Calculated properties

amorphous InGaZnO4 (cooled at 3 K/ps), Zn atom (bonded to 4 O; 2.54 Å from the defect) at interstitial H (charge +1; as a hydroxyl; nearest metals Zn at 2.4 Å, Zn at 2.5 Å, In at 2.7 Å, Ga at 2.7 Å and Zn at 2.8 Å) | r²SCAN (remark: not checked against measurements; a learned potential made the glass; includes a lasting rearrangement of the glass; without the cell's charged background, about 0.2 eV higher per unit of positive charge; with the core hole its sign may differ) | Zn 1s binding energy shift in the initial-state approximation, relative to the Zn mean in the pristine film: -0.13 eV | Zn 1s BE shift (initial state only, same atom, defective minus pristine): -0.03 eV